NO adlayer on the Al/Ru-terminated RuAl(110) surface, A = 1.01 nm² / rev-vdW-DF2 (remark: not checked against measurements) / ΔE_ads per adsorbate (mean, 1.0 nm^-2, negative = exothermic): -2.85 eV / ΔE_ads per adsorbate (mean, 3.9 nm^-2, negative = exothermic): -2.97 eV / ΔE_ads per adsorbate (mean, 5.9 nm^-2, negative = exothermic): -2.94 eV / ΔE_ads per adsorbate (mean, 7.9 nm^-2, negative = exothermic): -2.91 eV / ΔE_ads per adsorbate (mean, 8.9 nm^-2, negative = exothermic): -2.67 eV / ΔE_ads per adsorbate (mean, 11.8 nm^-2, negative = exothermic): -2.20 eV